Computed values

[RPBE//rev-vdW-DF2] the reaction Si2H6* + Cl* → SiH3SiH2* + HCl* on Ni/Si-terminated NiSi(111): ETS − EIS, with the reactants adsorbed separately as the initial state = 1.19 eV
[rev-vdW-DF2] a 3-atom Al cluster on bare β-Si3N4(0001), lowest form found, unreacted with the surface (remark: the same calculation in r2SCAN+rVV10 missed its lab check; the surface is metastable, as it has a lower form): island binding energy per atom with respect to well-separated adatoms (> 0 if bound) = -0.09 eV, binding energy of one atom to the rest of the adsorbed cluster, relative to an isolated adatom (positive if bound) = 0.40 eV, energy per atom relative to the bulk metal = -1.05 eV, energy released per atom on forming the adsorbed cluster from free gas-phase atoms (positive if exothermic) = 4.40 eV
[r2SCAN-D4//ωB97X-D3(BJ)] H⁻ loss from gaseous SnH2(thf) upon electron attachment to leave SnH(thf), thf: tetrahydrofuran (remark: not checked against measurements): thermochemical threshold at 0 K = 2.02 eV
[r2SCAN+rVV10 with PBEsol's Born charges and ε∞] periodic (001) heterostructure of alternating B1-phase MgO and BeO layers, 4 and 2 cation planes in turn, stress-free, space group Pmn21, pseudocubic axes a ≤ b, single domain at 0 K and fixed strain (remark: not checked against measurements; the rock-salt cell is probably only metastable; r2SCAN+rVV10 misses the rise in permittivity seen in real (Be,Mg)O films): min. principal dielectric constant (static) = 10.2, intermediate principal static dielectric constant = 10.6, largest principal static dielectric constant = 12.0
[r2SCAN] Os (space group #194), I2 stacking fault on (0001), under 2% compressive biaxial strain in the plane (remark: rough): expansion normal to the fault plane = 0.07 Å
[scalar-relativistic r2SCAN] two-atom system of uncharged Tc and W in free space, lowest electronic state found, spin-unrestricted (remark: spin-contaminated, so the true ground state's may differ): N↑ − N↓ at 0.4 Å separation = 1, N↑ − N↓ at 0.9 Å separation = 1, N↑ − N↓ at 1 Å separation = 1, N↑ − N↓ at 1.1 Å separation = 1, N↑ − N↓ at 2 Å separation = 1
[RPBE] AlTi2C MAX phase (space group #194) (remark: not checked against measurements): EPC constant λ = 0.154, a-axis transport EPC constant = 0.174, transport EPC constant λtr (c axis) = 0.159, logarithmic average phonon frequency ω_log = 33.3 meV
[r2SCAN+rVV10] bare Cu(111) surface, (diisopropylamino)silane adsorbed on a full inhibitor layer of butanethiol (bound by BuSH → C4H9S* + ½ H2; 6.1 per nm²), less one molecule per cell,, 1.48 nm² cell: nearest molecule-to-inhibitor H-H distance = 2.19 Å, vertical distance of the precursor's Si above the undisturbed layer's highest heavy atom = 2.9 Å, total Bader charge of the adsorbed molecule = 0.01 e
[detailed balance with unit sticking on rev-vdW-DF2] HCl adsorbed on Si-terminated ZrSi2(021) (axes c < a < b) (remark: this method missed its lab check on binding energies; some starts fell apart, so it may be short-lived): log₁₀ of the desorption rate coefficient in s⁻¹ at 200 °C = 12.6, log₁₀ of the desorption rate coefficient in s⁻¹ at 300 °C = 12.9, log₁₀ of the desorption rate coefficient in s⁻¹ at 400 °C = 13.1
[RPBE//rev-vdW-DF2] the reaction Rh(Me-amd)* → Rh* + Me-amd* on Al/Rh-terminated RhAl(110), Me-amd: N,N'-dimethylacetamidinate (remark: this method puts whole depositions too far uphill): ΔE_rxn (species adsorbed separately) = -0.28 eV
[transition-state theory on rev-vdW-DF2//r2SCAN+rVV10] amorphous MoO3 with 4.1 OH per nm² (a model of molybdenum's native oxide), reaction O-H* + Hf(OiPr)4 → O-Hf(OiPr)3* + iPrOH (Hf(OiPr)4 = tetraisopropoxohafnium), 1.46 nm² cell, gas at 10 Pa (remark: this method missed its lab check on sticking probabilities; an upper limit; no saddle was found; one patch of a glass that a learned potential made; with estimated vibrations): log10 of the reactive sticking coefficient at 250 °C = 0.0
[r2SCAN-D4//ωB97X-D3(BJ)] the gas-phase dissociative ionization e⁻ + MoF5 → MoF4 + F⁺ + 2 e⁻ (remark: not checked against measurements): thermochemical threshold at 0 K = 21.87 eV
[r2SCAN ΔSCF] amorphous 2:1:2 indium-gallium-zinc oxide, O atom (of a hydroxyl; neighbours In at 2.21 Å (which has 6 O), In at 2.32 Å (6 O), In at 2.34 Å (5 O); H at 0.993 Å; 0.99 Å from the defect) at interstitial H (charge +1; as a hydroxyl; nearest metals In at 2.5 Å, Ga at 2.7 Å, In at 2.7 Å, In at 2.9 Å and Ga at 2.9 Å) (remark: a learned potential made the glass; without the cell's charged background, about 0.2 eV higher per unit of positive charge): O 1s BE shift vs. mean O BE of the defect-free film = 1.55 eV
[HSE06 on r2SCAN geometries] amorphous InGaZnO4 of low density (4.75 g/cm³), O atom (neighbours Zn at 1.90 Å (which has 4 O), In at 2.07 Å (4 O), In at 2.08 Å (5 O); 2.93 Å from the defect) at interstitial H (charge -1; as H on metal; nearest metals In at 1.8 Å, Ga at 3.0 Å, Ga at 3.0 Å, In at 3.0 Å and Zn at 3.1 Å) (remark: such values missed their lab check; a learned potential made the glass; usually not the lowest form at this charge): C_Q(¹⁷O) = 3.94 MHz, asymmetry parameter of the nuclear quadrupole interaction = 0.58
[RPBE//rev-vdW-DF2] the reaction Mo(acac)3* + O* → Mo(acac)2* + CH3C(O)2CHC(CH3)O* on Mo(110), acac: acetylacetonate (remark: this method puts whole depositions too far uphill): ΔE_rxn (species adsorbed separately) = 0.93 eV
[r2SCAN ΔSCF on r2SCAN+rVV10 geometries] Cl/Si(100)-(2×1) (1 ML, one Cl per dimer atom), Ru atom (in O4Ru; bonded to 4 O, and to Si of the surface) of reacted RuO4 (split into Ru (on Si) and 4 × O (on Si)), coverage 0.85 per nm² (remark: not checked against measurements; other products may be lower; less sure for a transition metal in a compound): Ru 3d5/2 binding-energy shift excluding final-state relaxation, relative to Ru coordinated to 4 O in gaseous RuO4 = -7.66 eV